## cubic SnCdPt (F-43m)
PBE results
ρ_calc: 10.53 g/cm^3
formation energy ΔEcp relative to the most competing phases: 0 meV/atom
cohesive energy per atom: 3.55 eV atom⁻¹
DOS at EF: 0.43 per eV per atom

## hexagonal Laves phase Be2Re
r²SCAN results
ρ_calc: 11.61 g/cm^3
formation energy ΔEcp relative to the most competing phases: -208 meV/atom
cohesive energy per atom: 5.45 eV atom⁻¹
DOS at EF: 0.33 per eV per atom
experiment: density 11.632 g/cm³ (X-ray density)

## Li2O2 (P-62m)
r²SCAN results
ρ_calc: 2.37 g/cm^3
formation energy ΔEcp relative to the most competing phases: 14 meV/atom
cohesive energy per atom: 3.72 eV atom⁻¹
experiment: Li2O2 (hexagonal, P63/mmc): density 2.31 g/cm³ (298 K)

## rhombohedral MoTiNa2O6 (R3)
r²SCAN results
ρ_calc: 4.21 g/cm^3
formation energy ΔEcp relative to the most competing phases: 53 meV/atom
cohesive energy per atom: 5.46 eV atom⁻¹

## monoclinic Nb2Se3 (P2_1/m)
r²SCAN results
ρ_calc: 6.80 g/cm^3
formation energy ΔEcp relative to the most competing phases: 38 meV/atom
cohesive energy per atom: 5.09 eV atom⁻¹
DOS at EF: 0.40 per eV per atom
experiment: density 7.012 g/cm³ (Mo2S3 type, X-ray density, X-ray diffraction)

## NaSnI3 (R3c)
r2SCAN+rVV10 results
ρ_calc: 4.44 g/cm^3
formation energy ΔEcp relative to the most competing phases: 29 meV/atom
cohesive energy per atom: 2.67 eV atom⁻¹

## orthorhombic Ni3Co2B4 (Immm)
r²SCAN results
ρ_calc: 7.52 g/cm^3
formation energy ΔEcp relative to the most competing phases: 110 meV/atom
cohesive energy per atom: 5.53 eV atom⁻¹
DOS at EF: 0.46 per eV per atom

## rhombohedral IrLa2I (R-3m)
r2SCAN+rVV10 results
ρ_calc: 7.86 g/cm^3
formation energy ΔEcp relative to the most competing phases: -92 meV/atom
cohesive energy per atom: 5.61 eV atom⁻¹
DOS at EF: 0.33 per eV per atom

## NaScSe2 (P3m1)
r2SCAN+rVV10 results
ρ_calc: 3.73 g/cm^3
formation energy ΔEcp relative to the most competing phases: 99 meV/atom
cohesive energy per atom: 4.44 eV atom⁻¹

## orthorhombic hafnium oxide (Pmn2_1)
LDA results
ρ_calc: 10.83 g/cm^3
experiment: HfO2 (phase not stated): density 10.1 g/cm³

## Ca8Si19O40F12 (P2)
r²SCAN results
ρ_calc: 2.71 g/cm^3
formation energy ΔEcp relative to the most competing phases: 38 meV/atom
cohesive energy per atom: 6.20 eV atom⁻¹

## monoclinic HgCl·H2O (C2)
r2SCAN+D4 results
ρ_calc: 5.10 g/cm^3
formation energy ΔEcp relative to the most competing phases: 40 meV/atom

## trigonal AgPt2H (P3m1)
r²SCAN results
ρ_calc: 16.10 g/cm^3
formation energy ΔEcp relative to the most competing phases: 62 meV/atom
cohesive energy per atom: 4.12 eV atom⁻¹
DOS at EF: 0.34 per eV per atom

## tetragonal Be3NiCo (P4/mmm)
r²SCAN results
ρ_calc: 5.70 g/cm^3
formation energy ΔEcp relative to the most competing phases: 28 meV/atom
cohesive energy per atom: 4.46 eV atom⁻¹
DOS at EF: 0.27 per eV per atom

## Ba2LaCl7 (C2/c)
r2SCAN+rVV10 results
ρ_calc: 4.03 g/cm^3
formation energy ΔEcp relative to the most competing phases: 28 meV/atom
cohesive energy per atom: 4.73 eV atom⁻¹

## tetragonal GaCuPt2 (P4/mmm)
r²SCAN results
ρ_calc: 15.56 g/cm^3
formation energy ΔEcp relative to the most competing phases: 6 meV/atom
cohesive energy per atom: 5.04 eV atom⁻¹
DOS at EF: 0.19 per eV per atom

## hexagonal Ga2Y (P6/mmm)
r²SCAN results
ρ_calc: 6.07 g/cm^3
cohesive energy per atom: 4.04 eV atom⁻¹
DOS at EF: 0.358 per eV per atom

## trigonal TiBCl (P-3m1)
PBEsol results
ρ_calc: 3.71 g/cm^3
DOS at EF: 0.25 per eV per atom

## CdSi(PO4)2 (C2/m)
r²SCAN results
ρ_calc: 4.21 g/cm^3
formation energy ΔEcp relative to the most competing phases: 35 meV/atom
cohesive energy per atom: 5.30 eV atom⁻¹

## rhombohedral CaSr2Ra (R-3m)
PBEsol results
ρ_calc: 3.52 g/cm^3
DOS at EF: 1.38 per eV per atom

## cubic ZnLiGe (F-43m)
r²SCAN results
ρ_calc: 4.66 g/cm^3
cohesive energy per atom: 2.47 eV atom⁻¹
DOS at EF: 0.372 per eV per atom

## tetragonal PtSrLi5 (P4/mmm)
r²SCAN results
ρ_calc: 3.44 g/cm^3
formation energy ΔEcp relative to the most competing phases: 103 meV/atom
cohesive energy per atom: 2.39 eV atom⁻¹
DOS at EF: 0.39 per eV per atom

## Nb3In (Fm-3m)
r²SCAN results
ρ_calc: 8.70 g/cm^3
cohesive energy per atom: 5.38 eV atom⁻¹
DOS at EF: 0.476 per eV per atom

## tetragonal NbZrGe (I4/mmm)
r²SCAN results
ρ_calc: 7.63 g/cm^3
formation energy ΔEcp relative to the most competing phases: -62 meV/atom
cohesive energy per atom: 6.11 eV atom⁻¹
DOS at EF: 0.45 per eV per atom

## rhombohedral MgLiF3 (R-3)
r²SCAN results
ρ_calc: 2.90 g/cm^3
cohesive energy per atom: 4.73 eV atom⁻¹

## MgIn2Te4 (I-42m)
r2SCAN+rVV10 results
ρ_calc: 5.17 g/cm^3
formation energy ΔEcp relative to the most competing phases: -7 meV/atom
cohesive energy per atom: 3.05 eV atom⁻¹
experiment: density 5.39 g/cm³ (β-Cu2HgI4 type)

## Na6Nb3SbO4(PO4)6 (P1)
r²SCAN results
ρ_calc: 3.47 g/cm^3
formation energy ΔEcp relative to the most competing phases: 24 meV/atom
cohesive energy per atom: 5.37 eV atom⁻¹

## orthorhombic BiCsF4 (Cmc2_1)
rev-vdW-DF2 results
ρ_calc: 4.99 g/cm^3
formation energy ΔEcp relative to the most competing phases: 31 meV/atom

## trigonal GaInPdTe3 (P3m1)
PBEsol results
ρ_calc: 7.56 g/cm^3
DOS at EF: 0.53 per eV per atom

## orthorhombic VMgLiO4 (Imma)
r²SCAN results
ρ_calc: 3.48 g/cm^3
formation energy ΔEcp relative to the most competing phases: 8 meV/atom
cohesive energy per atom: 5.49 eV atom⁻¹

## monoclinic RuSb2Te (P2_1/c)
r2SCAN+rVV10 results
ρ_calc: 7.80 g/cm^3
formation energy ΔEcp relative to the most competing phases: -31 meV/atom
cohesive energy per atom: 4.01 eV atom⁻¹

## LaLu5Ru2Rh2 (Cm)
r²SCAN results
ρ_calc: 10.37 g/cm^3
formation energy ΔEcp relative to the most competing phases: 101 meV/atom
cohesive energy per atom: 5.46 eV atom⁻¹
DOS at EF: 0.45 per eV per atom